Computed values

## tin(IV) selenide [P6_3/mmc]
PET-OMat-S (machine-learned potential) results
remark: doubtful: it includes the strain energy of another functional's geometry
ΔE vs. 1T structure: 214.8 meV per atom

## tin(IV) sulfide [R-3m]
r2SCAN+D3(BJ) results
ΔE vs. 1T structure: 0.21 meV per atom